Simulation summary

crystal, space group, case, method, remark, E_surf [J/m2]
RhSnS, P21/c, (001) surface, r2SCAN+rVV10, -, 1.17
eta-TiNi3, -, "(10-10) surface plane, nonmagnetic calculation", r2SCAN meta-GGA, -, 2.65
monoclinic Cu2ZnSiTe2Se2, #5, (0 0 1) surface plane, r2SCAN meta-GGA, may be polar, 0.43
hexagonal zirconium titanium nitride ZrTi2N, #194, (10-10) surface plane, r2SCAN meta-GGA, -, 1.91
orthorhombic hafnium indium oxide Hf3InO, #63, (1 1 2) surface plane, r2SCAN meta-GGA, -, 1.61
MgBe2N2, P-3m1, (0001) surface, r2SCAN meta-GGA, -, 1.46
rhombohedral potassium yttrium telluride KYTe2, #166, (10-11) surface plane, r2SCAN meta-GGA, -, 0.44
orthorhombic sodium platinum oxide Na2PtO2, #71, (0 1 0) surface plane, r2SCAN meta-GGA, -, 0.80
orthorhombic lithium rhenium nitride Li5ReN4, #59, (0 1 1) surface plane, r2SCAN+rVV10, -, 0.89
orthorhombic Sr2Sn intermetallic, #62, (1 0 2) surface plane, r2SCAN meta-GGA, -, 0.64
Mn8Rh, I4/mmm, (210) surface, r2SCAN meta-GGA, -, 2.04
HfCoGa5, P4/mmm, "(100) surface, no spin", r2SCAN meta-GGA, -, 1.18